* As1 Pd5 Zr1 (No. 123), neutral arsenic-on-palladium antisite (As_Pd) (11-fold site), pure-element reservoirs, 28-atom supercell: TM (remark: doubtful: it includes the strain energy of another functional's geometry) defect formation energy 1.5 eV
* CsCrSe2 (R-3m): DFT-r2SCAN mean electron mass 0.44 electron masses
* NbWS3Te (Pmm2), Al substituting for W (10-fold site), 1 in 4: optPBE-vdW density of states within about 0.4 eV of the Fermi level 0.453 states/eV per atom
* LaAg3Al (I4mm), (100) surface, 8.6 Å film: DFT-HSE06 work function 3.5 eV
* Br4 Cl2 Lu1 Y1 (No. 5): HLE17 hole mass (harmonic mean over directions) 1.871 m_e
* As6 Mo3 Nb1 (No. 8), neutral niobium-on-molybdenum antisite (Nb_Mo) (next to 6 As), periodic cell with 30 atoms: DFT-PBEsol density of states within about 0.4 eV of the Fermi level 0.437 states/eV per atom
* Co3 Cu4 Ni1 (No. 42): EAM (force field) volume 11 Å³ per atom
* Ba1 Cu1 Mg1 (No. 129): DFT-r2SCAN density of states within about 0.2 eV of the Fermi level 0.737 states/eV per atom